formula, space group, case, lab value, functional, remark, result
InGa3Sb4, P-43m, -, -, rev-vdW-DF2, -, atomic volume 31.8 Å^3/atom
3C-silicon carbide, "F-43m, no. 216", -, "band gap = 2.2 eV (3C, bulk)", PBE0@PBE, -, calculated bandgap energy 2.87 eV
TaW5Mo2, "Pm, no. 6", "Fe at the W position (next to 2 Mo and 6 W), 1 in 20", -, DFT (PBEsol), doubtful, total magnetic moment per cell 2.319 μB
LiAgSe, P21, -, -, DFT (PBEsol), -, shortest nearest-neighbor distance 2.602 Å
Ta2NbP3(010) slab, "Amm2, no. 38", 8.2 Å film, -, DFT (PBEsol), doubtful: the cell's symmetry or starting geometry may have kept it from a lower structure, work function φ 4.22 eV
Au3CuSn4(100) slab, "C2/m, no. 12", 10.8 Å film, -, PW91, -, density of states N(E) averaged over approximately EF ± 0.2 eV 0.468 states/eV per atom
HfZr2Ti3N6, Cm, -, -, r2SCAN+D3(BJ)-ATM, -, density of states N(E) averaged over approximately EF ± 0.4 eV 0.378 states/eV per atom
ordered In0.2Ga0.8P, "I-4, no. 82", -, -, DFT (PBE), doubtful: it includes the strain energy of another functional's geometry, formation enthalpy -0.36 eV/atom
Na3Sc3Ag6As4P2, "P321, no. 150", "neutral Ag-on-As antisite (next to 6 Ag and 3 Na), 36-atom cell", -, DFT (LDA), -, calculated HOMO-LUMO energy gap ΔEHL 0.000 eV
diarsenic trisulfide (As2S3), -, two-dimensional crystal, -, HSE06@PBE, -, EA 3.45 eV
Cd2HgSeTe2(11-20) slab, "P3m1, no. 156", 9.0 Å film, -, DFT (r2SCAN), -, E_vac − E_VBM 5.48 eV
MgZnSn4O10, "Amm2, no. 38", "N at the O position (next to 3 Sn and 1 Zn), 10% N", -, revTPSS, -, total magnetic moment per cell 1 μB; highest spin magnetic moment among all atomic sites 0.522 μB
PdNi7Ge4Si4, "Pm, no. 6", "Pb at the Ge position (next to 6 Ni and 2 Si), 25% Pb", -, DFT (PBEsol), -, density of states N(E) averaged over approximately EF ± 0.4 eV 0.332 states/eV per atom
lutetium tantalate (LuTaO4), "P2/c, no. 13", "(001) surface plane, 7.9 Å film", -, DFT (PBE), -, average nearest-neighbor distance ⟨dNN⟩ 1.938 Å; slab thickness d between the centres of the outermost atoms 7.007 Å; shortest nearest-neighbor distance 1.834 Å
RbMo3Te3, "P63/m, no. 176", "Ba at the Rb position, 1 in 4", -, hybrid DFT (HSE06), -, highest spin magnetic moment among all atomic sites 0.221 μB
SrF2, -, "(111) film, about 10 Å thick", -, DFT (PBEsol), doubtful, thickness between the outermost atoms 8.291 Å